Computed values

- wurtzite GaN, As-As pair (AsN–AsN), charge +1, spin 1/2, about Cs symmetry, nucleus: Ga with 3 N at 1.92 Å and 1 As at 2.34 Å, 2.34 Å from the atom with the most spin, mean of 2 alike: HSE06 ⁶⁹Ga quadrupolar coupling constant C$_Q$ 28.1 MHz, nuclear quadrupole coupling asymmetry η 0.07, ∫(ρ↑ − ρ↓) dV over the atom's Voronoi cell 0.069 electrons, s-orbital spin population in the atom's PAW sphere 0.007 electrons, p-orbital spin population in the atom's PAW sphere 0.036 electrons, d-orbital spin population in the atom's PAW sphere 0.010 electrons
- monoclinic Ga$_2$O$_3$, S-In pair (SO–InGa), charge +1, spin 1/2, on the O site with 3 Ga at a mean 1.91 Å and the Ga site with 6 O at a mean 2.00 Å, about C1 symmetry, nucleus: Ga with 4 O at 1.81 to 1.89 Å, 2.88 Å from the atom with the most spin: HSE06 (remark: this charge is never the stable one) ⁶⁹Ga quadrupolar coupling constant C$_Q$ 19.1 MHz, nuclear quadrupole coupling asymmetry η 0.74, ∫(ρ↑ − ρ↓) dV over the atom's Voronoi cell -0.005 electrons, s-orbital spin population in the atom's PAW sphere -0.002 electrons, p-orbital spin population in the atom's PAW sphere -0.005 electrons, d-orbital spin population in the atom's PAW sphere -0.001 electrons